Computed values

| formula | symmetry | case | functional | remark | result |
|---|---|---|---|---|---|
| MgPbZn2Se4 | I-42m | - | LDA | - | orientationally averaged effective hole mass (harmonic average) 0.739 mₑ |
| tetragonal La1 O6 Pb2 Ta1 | I4/m | - | r2SCAN | - | orientationally averaged effective hole mass (harmonic average) 0.663 mₑ |
| trigonal Ca3 Li2 Mg2 P4 | P-3m1 | - | r2SCAN | - | orientationally averaged effective hole mass (harmonic average) 0.359 mₑ; median optical transition energy 4.612 eV |
| PdS2Br6 | P-1 | - | rSCAN | doubtful | orientationally averaged effective hole mass (harmonic average) 1.529 mₑ |
| davemaoite (monocalcium silicate) | Pm-3m | at 9 GPa | AM05 | - | orientationally averaged effective hole mass (harmonic average) 0.844 mₑ |
| tetragonal Hf3 O10 Sr4 | I4/mmm | - | r2SCAN | - | orientationally averaged effective hole mass (harmonic average) 1.367 mₑ |
| Mg4TiSnO8 | P-1 | -0.5% biaxial strain in the (001) plane | PBEsol | doubtful | orientationally averaged effective hole mass (harmonic average) 2.169 mₑ |
| rhombohedral RbIBr2 (rubidium dibromoiodate) | R-3m | - | r2SCAN | doubtful | orientationally averaged effective hole mass (harmonic average) 2.083 mₑ |
| trigonal Ga1 O3 Sn1 | P-31m | cell parameters taken from AlSnO3 | r2SCAN | - | orientationally averaged effective hole mass (harmonic average) 0.820 mₑ; G_VRH 33.45 GPa; Hill Young's modulus EH 93.20 GPa; c11 262.0 GPa; c12 122.3 GPa |
| Pb2MgSeTe2 | I4/mmm | - | OFR2 | - | orientationally averaged effective hole mass (harmonic average) 0.162 mₑ |
| trigonal As1 Ba1 Bi1 O6 | P312 | - | r2SCAN | doubtful | orientationally averaged effective hole mass (harmonic average) 5.601 mₑ |
| C4H10Br2CuN10 | P-1 | at 8 GPa | LDA | doubtful | orientationally averaged effective hole mass (harmonic average) 4.319 mₑ |